Calculated properties

1. low-density a-InGaZnO₄ (ρ = 5.24 g/cm³), O atom (bonded to 1 Ga and 2 Zn; 3.65 Å from the defect) at interstitial H (charge -1; as a hydroxyl; nearest metals Ga at 2.4 Å, Zn at 2.5 Å, Zn at 2.5 Å, In at 2.6 Å and In at 3.1 Å): LAK on r2SCAN geometries (remark: such values missed their lab check; a learned potential made the glass; metals trap two of the electrons, and in HSE06 such forms are almost never as stable as charge +1; includes a lasting rearrangement of the glass) ¹⁷O quadrupole coupling constant (C_Q) 4.79 MHz